[HSE06@PBE] ordered Sn0.5Ge0.5Se [Pmc21, no. 26], +0.75% isotropic strain within the (001) plane: calculated minimum vertical band gap = 1.198 eV
[DFT-PBEsol] Yb2RbTlS2Se2 [R3m], -2.4% biaxial strain in the (0001) plane: unit cell dimension a = 3.943 Å, cell parameter along the c axis = 45.61 Å, crystal density = 6.958 g/cm³, average distance from each atom to its closest neighbor = 2.844 Å, distance from thallium to the closest atom in its first coordination shell = 3.088 Å, longest Tl bond length in the first coordination shell = 3.124 Å
[hybrid DFT (HSE06)] AgCrSeTe [R3m, no. 160]: largest local magnetic moment (spin contribution) = 3.286 μ_B
[DFT-PBEsol] PdPt3 [R-3m, no. 166], at the lattice parameters of PdNi3: D(E) averaged from about 0.2 eV below to about 0.2 eV above EF = 1.177 states/eV per atom, ⟨vF⟩ = 5.363 10⁵ m/s